DFT results

Crystal	Space group	Case	Theory	Remark	Result
CdLu$_{4}$Pt	F$\bar{4}$3m	-	DFT-HSE06	-	calculated E$_{LUMO}$ − E$_{HOMO}$ 0.000 eV
As$_{2}$Ga$_{3}$P	Pm	neutral As vacancy (V$_\text{As}$) (site 1 of 4), 24 atoms per supercell	HLE17	-	calculated E$_{LUMO}$ − E$_{HOMO}$ 0.000 eV
BaHf$_{2}$O$_{6}$Pb	Amm2	Cu substitutional on Pb (Cu$_\text{Pb}$), 1 in every 4 substituted	r²SCAN+rVV10	-	calculated E$_{LUMO}$ − E$_{HOMO}$ 1.420 eV
PtRu2NiGe4	Pm	-	DFT-PBEsol	-	calculated E$_{LUMO}$ − E$_{HOMO}$ 0.000 eV
CrFO$_{4}$P	C2/c	-	DFT-HSE06	-	calculated E$_{LUMO}$ − E$_{HOMO}$ 1.306 eV; largest single-site spin moment (m$_{max}$) 2.043 Bohr magnetons
C40 molybdenum disilicide	-	Ca substitutional on Mo (Ca$_\text{Mo}$), 1 in every 9 substituted	DFT-r2SCAN	-	calculated E$_{LUMO}$ − E$_{HOMO}$ 0.000 eV
MgO$_{6}$Pd$_{3}$	Cmmm	Na substitutional on Mg (Na$_\text{Mg}$), 1 in every 4 substituted	DFT-HSE06	-	calculated E$_{LUMO}$ − E$_{HOMO}$ 0.000 eV
Ta2NbVN4	P-6m2	B substituting for N (next to 3 Ta and 3 V), 1 in 16	DFT-HSE06	-	calculated E$_{LUMO}$ − E$_{HOMO}$ 0.000 eV
digallium pentatelluride	I4/m	Sc substitutional on Te (Sc$_\text{Te}$) (3-fold site), 1 in every 20 substituted	DFT (LDA)	-	calculated E$_{LUMO}$ − E$_{HOMO}$ 0.000 eV
InSiTe$_{3}$	P$\bar{3}$1m	Mn substitutional on Te (Mn$_\text{Te}$), 1 in every 18 substituted	rVV10	doubtful: the moment doesn't fit the electron count, so bands are partly filled on this k-mesh	calculated E$_{LUMO}$ − E$_{HOMO}$ 0.000 eV
OSeTe	P2$_{1}$/m	Sb substitutional on Se (Sb$_\text{Se}$), 1 in every 8 substituted	DSH	-	calculated E$_{LUMO}$ − E$_{HOMO}$ 0.863 eV; net magnetic moment of the simulation cell (spin only) 1 Bohr magnetons; largest single-site spin moment (m$_{max}$) 0.408 Bohr magnetons
Sr$_{4}$Te$_{3}$	R$\bar{3}$m	neutral Sr vacancy (V$_\text{Sr}$) (6-fold site), 28 atoms per supercell	DFT-HSE06	-	calculated E$_{LUMO}$ − E$_{HOMO}$ 0.000 eV; largest single-site spin moment (m$_{max}$) 0.050 Bohr magnetons
C$_{2}$Co$_{3}$O$_{10}$Se$_{2}$	C2/m	neutral Co on the Se site (Co$_\text{Se}$), 34 atoms per supercell	DFT-r2SCAN	doubtful: the moment doesn't fit the electron count, so bands are partly filled on this k-mesh	calculated E$_{LUMO}$ − E$_{HOMO}$ 0.000 eV
CdO$_{8}$Zn$_{7}$	Amm2	Ni substitutional on Zn (Ni$_\text{Zn}$) (site 1 of 4), 1 in every 14 substituted	optB88-vdW	-	calculated E$_{LUMO}$ − E$_{HOMO}$ 0.000 eV
Cd2ZnS2Te	P3m1	-	DFT (LDA)	-	calculated E$_{LUMO}$ − E$_{HOMO}$ 0.000 eV
GeSi$_{9}$Sn$_{2}$	P1	P substitutional on Sn (P$_\text{Sn}$) (next to 2 Ge and 2 Si), 1 in every 4 substituted	SG4	-	calculated E$_{LUMO}$ − E$_{HOMO}$ 0.000 eV
MoSe$_{3}$TeW	Pmm2	neutral W vacancy (V$_\text{W}$) (next to 4 Se and 2 Te), 24 atoms per supercell	r²SCAN+rVV10	-	calculated E$_{LUMO}$ − E$_{HOMO}$ 0.000 eV
Hg$_{4}$S$_{2}$SeTe	Pmm2	neutral interstitial S (S$_\text{i}$), 32 atoms per supercell	optB86b-vdW	-	calculated E$_{LUMO}$ − E$_{HOMO}$ 0.123 eV
AlGa$_{7}$Se$_{5}$Te$_{3}$	P3m1	Cl substitutional on Se (Cl$_\text{Se}$) (site 2 of 5), 1 in every 15 substituted	DD-r²SCANH	-	calculated E$_{LUMO}$ − E$_{HOMO}$ 0.000 eV; largest single-site spin moment (m$_{max}$) 0.081 Bohr magnetons
Ga$_{5}$InP$_{3}$Sb$_{3}$	P1	neutral Sb on the Ga site (Sb$_\text{Ga}$) (site 2 of 5), 24 atoms per supercell	DFT-PBEsol	-	calculated E$_{LUMO}$ − E$_{HOMO}$ 0.000 eV
ReSi5N8	P1	far pair	AK13	-	calculated E$_{LUMO}$ − E$_{HOMO}$ 0.547 eV
CuLi$_{5}$O$_{4}$	C2/m	-	HISS	-	calculated E$_{LUMO}$ − E$_{HOMO}$ 3.356 eV
Cr$_{2}$O$_{8}$Sr$_{3}$	C2	-	DFT-HSE06	-	calculated E$_{LUMO}$ − E$_{HOMO}$ 2.286 eV; largest single-site spin moment (m$_{max}$) 0.831 Bohr magnetons
germanium disulfide	I$\bar{4}$2d	Rh substitutional on Ge (Rh$_\text{Ge}$), 1 in every 10 substituted	r²SCAN0	-	calculated E$_{LUMO}$ − E$_{HOMO}$ 1.327 eV; net magnetic moment of the simulation cell (spin only) 1 Bohr magnetons; largest single-site spin moment (m$_{max}$) 0.532 Bohr magnetons
AgLa$_{2}$OP$_{2}$	C2/m	Hg substitutional on Ag (Hg$_\text{Ag}$), 1 in every 6 substituted	DFT-PBEsol	-	calculated E$_{LUMO}$ − E$_{HOMO}$ 0.000 eV
Sn3Ge5Si4	Cm	Al substituting for Ge (site 5 of 5), 1 in 15	DFT-PBEsol	-	calculated E$_{LUMO}$ − E$_{HOMO}$ 0.000 eV
Pb$_{3}$SeSn$_{2}$Te$_{4}$	Cm	P substitutional on Te (P$_\text{Te}$) (site 2 of 4), 1 in every 12 substituted	DFT-PBEsol	-	calculated E$_{LUMO}$ − E$_{HOMO}$ 0.000 eV
sulphotsumoite (Bi$_{3}$STe$_{2}$)	-	-	LDA (VWN)	-	calculated E$_{LUMO}$ − E$_{HOMO}$ 0.000 eV
Al$_{3}$GaN$_{3}$P	Cm	neutral N vacancy (V$_\text{N}$) (site 6 of 6), 32 atoms per supercell	DFT-PBEsol	-	calculated E$_{LUMO}$ − E$_{HOMO}$ 0.000 eV
Al$_{2}$Ga$_{6}$S$_{3}$Se$_{5}$	P3m1	P substitutional on S (P$_\text{S}$) (site 2 of 3), 1 in every 9 substituted	HSE06+D3(BJ)	-	calculated E$_{LUMO}$ − E$_{HOMO}$ 0.694 eV; net magnetic moment of the simulation cell (spin only) 1 Bohr magnetons; largest single-site spin moment (m$_{max}$) 0.269 Bohr magnetons
HgTe	F-43m	P substituting for Te, 1 in 16	SCAN+rVV10	-	calculated E$_{LUMO}$ − E$_{HOMO}$ 0.000 eV
Al$_{8}$AsSb$_{7}$	P3m1	Ge substitutional on Al (Ge$_\text{Al}$) (site 6 of 8), 1 in every 32 substituted	DFT-HSE06	-	calculated E$_{LUMO}$ − E$_{HOMO}$ 0.000 eV